Computed values

wurtzite gallium nitride, Ga-site vacancy (VGa), charge -1, spin 1, about Cs symmetry, nucleus: Ga with 4 N at 1.92 to 1.95 Å, 1.92 Å from the atom with the most spin, mean of 4 alike | HSE06 (remark: the isotropic part lacks core polarization) | A$_{iso}$(⁶⁹Ga): -51.0 MHz | axial hyperfine coupling constant b of ⁶⁹Ga (with A∥ = a + 2b): 0.48 MHz
β-gallium oxide, O-Si pair (O$_{i}$–Si$_{Ga}$), charge 0, spin 1/2, on the Ga site with 4 O at a mean 1.84 Å, about C1 symmetry, nucleus: Ga with 6 O at 1.92 to 2.09 Å, 3.38 Å from the atom with the most spin | PBEsol on HSE06 geometries (remark: this charge is never the stable one; the isotropic part lacks core polarization) | A$_{iso}$(⁶⁹Ga): -22.4 MHz | axial hyperfine coupling constant b of ⁶⁹Ga (with A∥ = a + 2b): 1.12 MHz
indium gallium zinc oxide (space group P2/m), substitutional Tc impurity at the Ga site, Ga and Zn ordered in rows, charge +3, spin 1/2, about Cs symmetry, nucleus: Ga with 4 O at 1.84 to 1.91 Å, 3.3 Å from the atom with the most spin | r²SCAN on HSE06 geometries (remark: the isotropic part lacks core polarization; in a test radical the isotropic part was over 25% off the all-electron value) | A$_{iso}$(⁶⁹Ga): 47.0 MHz | axial hyperfine coupling constant b of ⁶⁹Ga (with A∥ = a + 2b): 2.64 MHz